Crystal; Symmetry; Theory; Remark; Largest atomic moment [μB]; Magnetisation [T]; Size of the spin polarisation at Fermi level [%]; Lead of parallel spins over the best other order [meV per magnetic atom]
tetragonal Fe5 Mn4; P4/nmm; DFT-r2SCAN; the magnetic order is undecided; 3.80; 0.00; 0.00; -106